Calculated properties

We ran LDA (VWN) on tetragonal LaCaSe2 (space group P4/mmm) and found that its density of states within about 0.4 eV of the Fermi level is 0.394 states/eV per atom.